With r2SCAN, we obtain for PtCuAl6 (space group P-6m2) a density of 5.614 g/cm³, a mean distance to the nearest neighbour of 2.489 Å, a lattice constant a of 4.338 Å, a lattice constant c of 7.634 Å and a mean distance from the Pt site to its 11 nearest neighbours of 2.703 Å.
Calculations on ZnPbO3 (space group R32) with HSE06 yield a formation energy of -1.0 eV/atom.
Calculations on IrCo2Cu2Al (space group Imm2) (at 3 gigapascals) with v2-sregTM yield a density of states within about 0.2 eV of the Fermi level of 0.798 states/eV per atom, a spin polarisation near the Fermi level of -34.91 % and a largest spin moment on one atom of 1.487 μB.
With PET-OMAD-S (machine-learned potential), we obtain for MgZnSeTe (space group Cc) a shear modulus (Hill average) of 17.51 GPa, a Young's modulus (Hill average) of 46.66 GPa, a Poisson's ratio (Hill average) of 0.332, a longitudinal speed of sound in a polycrystal of 3.930 km/s, a transverse speed of sound in a polycrystal of 1.969 km/s and an elastic Debye temperature of 218.6 K.
Calculations on W2Co3Al (space group P4/mmm) with r2SCAN yield a theoretical band gap of 0.0 eV.
Calculations on ordered Zr0.5Ti0.5S0.5Se1.5 (space group Pm) (uniaxially strained by +1% along [001]) with r2SCAN+rVV10 yield a longest distance from S to its first shell of neighbours of 2.552 Å and a mean transverse strain of -0.199 %.
With MACE-MPA-0 (machine-learned potential), we obtain for SrH4O2Br2 (space group C2/m) (remark: doubtful: it relaxed to a cell whose proportions differ from the given one's by over 8%) a lowest optical phonon at the zone centre (negative if imaginary) of 36.84 cm⁻¹.
Calculations on Mo2CrNbN4 (space group P-3m1) with PBEsol yield a lowest optical phonon at the zone centre (negative if imaginary) of 141.9 cm⁻¹.